DFT results

With B3LYP-D4/C-PCM with no outer waters, we obtain for aqueous [Ge(C3H2O4)2(H2O)2] (octahedral, singlet, ligand bound by 4 carboxyl O; ligand, in any protonation state: malonate) a shortest distance from Ge to a coordinated carboxyl O atom of 1.855 Å, a maximum Ge–O(carboxyl) bond distance of 1.866 Å and a d(Ge–OH2) of 2.006 Å.